DFT results

According to r2SCAN+rVV10, the reaction O-[C3H7Cl2Si]* + HfCl4 → O-HfCl3* + [C3H7Cl2Si]Cl* at a full inhibitor layer of trichloro(propyl)silane (bound by Si(nPr)Cl3 + H* → SiC3H7Cl2* + HCl; 2.5 per nm²), less one molecule per cell, on amorphous HfO2 with 6.7 OH per nm² (1.19 nm² cell) (remark: not checked against measurements; one patch of a glass that a learned potential made) has a ΔE, separated reactants → adsorbed products of -0.52 eV.